Formula	Space group	Functional	Remark	Mixing enthalpy with respect to I4/mmm La4RuZn3 and I4/mmm La4IrZn3 [meV/atom]
La8IrRuZn6	Cmmm	BLYP	doubtful: it includes the strain energy of another functional's geometry	-0.682